Computed values

Si3H8 adsorbed on Si-terminated TaSi2(10-12) precovered with 7.9 Br per nm², 1.53 nm² cell; rev-vdW-DF2 (remark: the surface itself rearranges; an adsorbed state may be short-lived; it may split as it lands; the layer has a lower arrangement that the search missed; may include a further rebuilding of the surface); length of the longest Si-H bond within the adsorbed species 1.50 angstrom; r(Si–Si) within the adsorbate 2.35 angstrom